Calculated properties

harmonic transition-state theory on rev-vdW-DF2 predicts that the breakup of surface-bound CH₃OH into adsorbed CH₃ and OH fragments on the (110) face of molybdenum already carrying 1.8 CH₂CHCHCH₂ per square nanometer (in-plane cell area 1.12 nm²) (remark: this method missed its lab check on clean surfaces' barriers; the layer has a lower arrangement that the search missed; any barrier to entering the layer is left out) has a log10 of the reactive sticking probability at 300 °C, assuming no blocking by the layer of -4.3.